[GGA-PBEsol] CuNb2Se6, S on the Se site (S_Se) (site 2 of 3) in a sheet, sublattice concentration 1/18: substitution energy = -0.31 eV
[r2SCAN meta-GGA] FeNi3P2 (space group No. 15): unit-cell edge length a = 6.945 Å, b-axis lattice constant = 11.08 Å, unit-cell parameter c = 4.861 Å, mass density = 7.305 g/cc, average nearest-neighbor distance ⟨d_NN⟩ = 2.161 Å, conventional unit-cell parameter β = 134.4 degrees
[BLYP] Zn2Al3MnS8 (space group R-3m): calculated VBM–CBM gap = 0.00 eV
[r²SCAN+D3(BJ)] MnFeS2 (space group No. 115), 2D slab, 1 monolayer (remark: doubtful: it includes the strain energy of another functional's geometry): ΔH_f = -0.38 eV atom⁻¹
[GGA-PBEsol] Hf2SnSe6, neutral antisite Hf on the Sn sublattice (Hf_Sn) in a sheet, cell size N_atoms = 36: EA = 5.54 eV
[GGA-PBEsol] CuInGa3(100) slab (space group No. 11), film 11.9 angstroms in thickness: surface energy = 0.73 J/m²
[HSE06 hybrid DFT] Zr2Ti2GeSi (space group No. 99), neutral Ar at an interstitial site (Ar_i), 24-atom cell, chemical potentials of the pure elements (remark: doubtful: it includes the strain energy of another functional's geometry): defect formation enthalpy ΔH_f = 7.30 eV
[BEEF-vdW] MgZr2 (space group C2/m), Na substituting for Zr, 1 in 24 (remark: doubtful: it includes the strain energy of another functional's geometry): substitution energy = 1.42 eV